Computed values

When DyAsTe (space group Pnma) is calculated with r2SCAN, the electron band mass is 0.20 m₀.
When TlPt2S3 (space group R-3m) is calculated with r2SCAN+rVV10, the electron band mass is 0.48 m₀.
We ran r2SCAN on KCaCd2F8 (space group Pmmm) and found that its electron band mass is 2.70 m₀.
When LiBaVCl6 (space group P312) is calculated with r2SCAN+U+rVV10, the electron band mass is 7.90 m₀.
When MoCr2Si6 (space group C222) is calculated with r2SCAN, the electron band mass is 0.82 m₀.
We ran r2SCAN+U on Ba3MnHf2O9 (space group P-3m1) and found that its electron band mass is 2.50 m₀.
When Ca4Mn4O11 (space group P21) is calculated with r2SCAN+U, the electron band mass is 1.20 m₀.
When FrRbI2 (space group R-3m) is calculated with r2SCAN+rVV10, the electron band mass is 0.34 m₀.
We ran HSE06 on CuMg3O4 (space group Pm-3m) and found that its electron band mass is 1.10 m₀.
When CaTiGeO5 (space group C2/c) is calculated with r2SCAN, the electron band mass is 1.30 m₀.
We ran r2SCAN+rVV10 on RhIrBr6 (space group C2) and found that its electron band mass is 2.00 m₀.
We ran r2SCAN+rVV10 on CsKPb2Cl6 (space group R3) and found that its electron band mass is 1.10 m₀.
When NaRu(CO3)2 (space group R-3) is calculated with r2SCAN, the electron band mass is 9.10 m₀.
When C6H4CdN2O4S3 (space group P212121) is calculated with r2SCAN+rVV10, the electron band mass is 15.00 m₀.
When LiTlZrCl6 (space group P-31c) is calculated with r2SCAN+rVV10, the electron band mass is 2.00 m₀.
We ran r2SCAN+rVV10 on Bi2SeSI2 (space group Pm) and found that its electron band mass is 0.31 m₀.